Computed values

- Zr3Pt4Sb4 in I-42m: PBEsol electron effective mass 0.35 m₀
- ReW3S4Se4 in Imm2: r2SCAN+D3(BJ) mean density of states in a window of roughly ±0.4 eV centred on EF 0.198 states/eV per atom
- C10H8Cl2F2N2Pt in P-1, at a pressure of 0.5 GPa: HSE06+D3(BJ) calculated lowest direct band-gap energy E_dir 3.732 eV
- Mg2HfZrSb4 in P2/m: HSE06 calculated band gap Eg 0.0 eV